[SevenNet-0 (machine-learned potential)] Ni3C (space group R-3c), Be substituting for Ni, 1 in 24: substitution energy = 0.02 eV
[HSE] TeO2 (space group Ima2), N substituting for O (site 2 of 3), 1 in 32 (remark: doubtful: it includes the strain energy of another functional's geometry): substitution energy = 4.65 eV
[GGA-PBEsol] BaAg2SnSe3Te (space group P1), iron incorporated on the tin sublattice (FeSn), substitution level 1/4 (remark: doubtful): substitution energy = 1.11 eV
[HSE] thortveitite (scandium disilicate), lead incorporated on the scandium sublattice (PbSc), substitution level 1/6 (remark: doubtful: it includes the strain energy of another functional's geometry): substitution energy = 8.08 eV
[GGA-PBEsol] K4PdP2S8 (space group P-1), nitrogen incorporated on the sulfur sublattice (NS) (site 4 of 4), substitution level 1/16: substitution energy = 2.16 eV
[PET-MAD-S 1.6 (machine-learned potential)] La4AgZn3 (space group P4/mmm), palladium incorporated on the silver sublattice (PdAg), substitution level 1/4: substitution energy = -0.92 eV
[GGA-PBEsol] Zr5TaN6 (space group Pm), sulfur incorporated on the nitrogen sublattice (SN) (next to 1 Ta and 5 Zr), substitution level 1/12: substitution energy = 2.48 eV
[GGA-PBEsol] SnSb3 (space group Pmm2), arsenic incorporated on the antimony sublattice (AsSb) (next to 2 Sb and 4 Sn), substitution level 1/24 (remark: doubtful): substitution energy = 0.08 eV
[r²SCAN] Ti5Ta3N4 (space group P4mm), oxygen incorporated on the nitrogen sublattice (ON) (site 4 of 4), substitution level 1/16: substitution energy = -1.19 eV
[GGA-PBEsol] B20 PtAl, antimony incorporated on the platinum sublattice (SbPt), substitution level 1/16: substitution energy = 4.26 eV
[GGA-PBEsol] Cr4BiSe8 (space group R-3m), iron incorporated on the chromium sublattice (FeCr) (site 1 of 2), substitution level 1/8: substitution energy = 0.77 eV
[r²SCAN] TiNbCSn (space group P-6m2), gallium incorporated on the tin sublattice (GaSn) (next to 6 Nb and 6 Sn), substitution level 1/8: substitution energy = -0.71 eV
[SevenNet-l3i5 (machine-learned potential)] TaW3S5Se3 (space group Pm), vanadium incorporated on the tungsten sublattice (next to 2 S and 4 Se), substitution level 1/6 (remark: doubtful: it includes the strain energy of another functional's geometry): substitution energy = -0.44 eV
[GGA-PBEsol] Hf2TlC MAX phase, boron incorporated on the carbon sublattice (BC), substitution level 1/8: substitution energy = 1.12 eV
[r²SCAN+rVV10] C15 ZrCo2 (space group Fd-3m), hafnium incorporated on the zirconium sublattice (HfZr), substitution level 1/8: substitution energy = -0.14 eV
[r²SCAN] Hf4N5 (space group I4/m), phosphorus incorporated on the nitrogen sublattice (PN) (4-fold site), substitution level 1/20 (remark: doubtful): substitution energy = 2.44 eV
[BEEF-vdW] ZrNbRu2 (space group P4/mmm), Mo substituting for Zr, 1 in 8 (remark: doubtful: it includes the strain energy of another functional's geometry): substitution energy = 1.20 eV
[HSE] Cs2SnCl2At2 (space group I4/mmm), Br substituting for Cl, 1 in 10: substitution energy = 0.28 eV
[SevenNet-0 (machine-learned potential)] Ti2C (dititanium carbide) (space group I41/amd), ruthenium incorporated on the titanium sublattice (RuTi), substitution level 1/16: substitution energy = 0.60 eV
[r²SCAN] Sr2RhPt3Si4 (space group P-4m2), europium incorporated on the strontium sublattice (EuSr), substitution level 1/8: substitution energy = -0.54 eV
[r²SCAN+D3(BJ)] Sr3SiO5 (tristrontium silicate) (space group P4/ncc), indium incorporated on the strontium sublattice (InSr) (6-fold site), substitution level 1/12: substitution energy = 4.65 eV
[r²SCAN] CaPdAuAg (space group I-4m2), copper incorporated on the gold sublattice (CuAu), substitution level 1/8: substitution energy = 1.15 eV
[PET-OMAD-S (machine-learned potential)] D019 Ti3In, tin incorporated on the titanium sublattice (SnTi), substitution level 1/18: substitution energy = -0.11 eV
[BEEF-vdW] Fe5CoGe6 (space group P2/m), silicon incorporated on the germanium sublattice (SiGe) (next to 2 Co and 4 Fe), substitution level 1/12 (remark: doubtful: it includes the strain energy of another functional's geometry): substitution energy = -0.36 eV